Simulation summary

Formula	System	Theory	Length of the new Ge-Cl bond in the product [Å]	Length of the new Ge-H bond in the product [Å]
H-covered Ge(110) with one adatom bound to each topmost Ge	etch step (*Ge)(*GeH)2Ge(CH3) + HCl(g) → (*Ge)(*GeH)GeCl(CH3) + *GeH2 (HCl breaking the Ge-Ge chain bond), 1.36 nm² supercell	r²SCAN+rVV10	2.31	1.62